## CaAlF$_{6}$ (001) (No. 225), 8.1 Å thick
r²SCAN-L results
calculated bandgap energy: 0.00 eV

## La$_{2}$AgCu (110) (No. 26), 11.0 Å thick
HSE06 results
calculated bandgap energy: 0.00 eV